{"compound": "AgPt7", "space_group": "Fm-3m, cubic", "method": "r2SCAN", "formation energy per atom [eV/atom]": 0.0}
{"compound": "C8H6N2O2Te4", "space_group": "P-1", "method": "BEEF-vdW", "formation energy per atom [eV/atom]": 0.0}
{"compound": "Zr3Sb4", "space_group": "I4/mmm", "method": "PET-OMAD-S (machine-learned potential)", "incompressibility [GPa]": 84}
{"compound": "Al2In3Sb3As2", "space_group": "Cm, monoclinic", "system": "-2% (001) biaxial strain", "method": "HSE06", "theoretical direct gap Eg,dir [eV]": 0.859, "energy difference ΔE with respect to the unstrained lattice [meV/atom]": 7.547, "average in-plane stress (tensile positive) [GPa]": -2.018}
{"compound": "RbGdSeS", "space_group": "P2/m", "system": "on the lattice of CsGdSeS", "method": "r2SCAN0", "theoretical band gap [eV]": 3.5}
{"compound": "Mn2PtPdNi2", "space_group": "P4/mmm", "system": "at 6 GPa", "method": "MGGAC", "density of states within about 0.2 eV of the Fermi energy [states/eV per atom]": 0.489, "spin polarization P close to the Fermi level [%]": -38.89, "largest atomic spin magnetic moment [Bohr magnetons]": 3.875}
{"compound": "MoCrHf2N2", "space_group": "Amm2, orthorhombic", "method": "PET-OMat-S (machine-learned potential)", "formation energy per atom [eV/atom]": -0.8}
{"compound": "InIr2B", "space_group": "Cmcm, orthorhombic", "system": "-1% uniaxial strain parallel to [010]", "method": "r2SCAN", "a [Å]": 2.936, "b-axis lattice constant [Å]": 12.98, "c lattice constant [Å]": 5.782, "theoretical density [g/cm³]": 15.38, "mean nearest-neighbour (NN) spacing [Å]": 2.359, "minimum first-shell coordination distance d_min of In [Å]": 2.858}